Task: estimate the r²SCAN result for GdIr4B5 (#81).
Answer: ΔEf -0.45 eV/atom

Task: estimate the r²SCAN result for MgFeGaS4 (#82).
Answer: ΔEf -0.90 eV/atom